Simulation summary

crystal	symmetry	system	theory	a_iso(¹⁴N) [MHz]	b(¹⁴N) in A∥ = a + 2b [MHz]	spin-up minus spin-down electron count in the atom's Voronoi cell [electrons]
β-Si3N4	P63/m	Cr on Si's site, charge -2, spin 2, about Cs symmetry, nucleus: N with 2 Si at 1.66 Å and 1 Cr at 1.96 Å, 1.96 Å from the atom with the most spin	DD-PBE0 on HSE06 geometries	-3.09	0.40	0.062